DFT results

AuPd2In (P4/mmm, tetragonal) was studied in HSE (remark: doubtful: it includes the strain energy of another functional's geometry), where its heat of formation equals -0.59 eV atom⁻¹.
MgCd3S2Se2 (R3m, rhombohedral) was studied in HSE, where its heat of formation equals -0.95 eV atom⁻¹.
CsLaLuF7 (Amm2, orthorhombic) was studied in GGA-PBEsol, where its heat of formation equals -3.83 eV atom⁻¹.
Pb2ZrNbO6 (R3m, rhombohedral) was studied in GGA-PBEsol, where its heat of formation equals -2.26 eV atom⁻¹.